Compound & Space group & Case & Functional & Remark & Result \\
\hline
PrMn2Ge2 & I4/mmm & - & PBEsol & - & computed band-gap energy 0.00 eV \\
KSrNb2O6F & Immm & neutral O vacancy (site 2 of 4), 44-atom cell & HISS & doubtful: the moment doesn't fit the electron count, so bands are partly filled on this k-mesh & computed largest energy gap near the Fermi level 2.613 eV; computed highest occupied to lowest unoccupied eigenvalue gap 0.000 eV; net spin magnetization integrated over the cell 1.5 Bohr magnetons; max. atomic spin moment m_s 0.174 Bohr magnetons \\
orthorhombic Co₂Cu₃PdSn₂ & Fmmm & - & PBEsol & - & formation energy per atom -0.03 eV per atom \\
Sc6AlN7 & R-3m & - & PET-OMat-S (machine-learned potential) & - & formation energy per atom -1.84 eV per atom \\
cubic BiZr & P2₁3 & - & PBEsol & - & Hill-averaged Poisson ratio 0.275; longitudinal wave velocity of the polycrystalline aggregate 4.065 km s⁻¹; polycrystalline shear wave velocity 2.264 km s⁻¹; Debye temperature (elastic) 261.0 K \\
triclinic Ir₂MnNi₆ & P-1 & - & TASK & not the ground state & density of states within about 0.2 eV of the Fermi energy 1.052 states/eV per atom; spin polarization near the Fermi level -53.46 %; max. atomic spin moment m_s 3.829 Bohr magnetons \\
tetragonal Mo₂O₆V & P4₂/mnm & neutral Mo(V) defect, 36-atom host supercell & PBEsol & - & density of states within about 0.4 eV of the Fermi energy 0.447 states/eV per atom; spin polarization near the Fermi level 5.77 %; net spin magnetization integrated over the cell 0.593 Bohr magnetons; max. atomic spin moment m_s 0.830 Bohr magnetons \\
orthorhombic S₆Se₂VW₃ & Imm2 & As(S) defect (next to 3 W), 1 out of 12 & r2SCAN+D3(BJ) & - & ΔE_sub 2.37 eV \\
monoclinic Hf₂Ni₄Si₄Zr & C2/m & neutral V(Hf) defect, 33-atom supercell, elemental reference states & SevenNet-0 (machine-learned potential) & - & E_f 2.95 eV \\
(10-10) hexagonal NiSiTa surface & P-62m & 21.2 Å thick & PBEsol & - & specific surface energy 3.04 J m-2 \\
orthorhombic Al₄As₃In₄Sb₅ & Fmm2 & neutral V(Al) defect (next to 2 As and 2 Sb), 32-atom supercell, elemental reference states & LDA & doubtful: it includes the strain energy of another functional's geometry & E_f 2.97 eV \\
(11-20) rhombohedral Al₃Pt₄Sc surface & R-3m & 4.3 Å thick & HSE12s & - & workfunction 4.37 eV \\
(010) monoclinic Bi₆LaY₅ surface & C2/m & 20.0 Å thick & optB88-vdW & - & density of states within about 0.2 eV of the Fermi energy 0.244 states/eV per atom \\
tetragonal CaInMg & I4/mmm & Ag(Mg) defect, 1 out of 10 & LDA & - & density of states within about 0.4 eV of the Fermi energy 0.623 states/eV per atom \\
monoclinic Cl₅Cs₄I₇Pb₄ & Pm & - & AM05 & doubtful: it includes the strain energy of another functional's geometry & formation energy per atom -1.23 eV per atom \\
Fe₃Ir₈ & - & (100) surface slab, ~8 Å slab cut parallel to {510} of the cubic parent structure, with Rh occupying the outermost Ir sites & PBEsol & - & ⟨d_NN⟩ 2.564 Å; thickness excluding van der Waals radii 7.486 Å; substituent–host NN distance in the slab 2.559 Å \\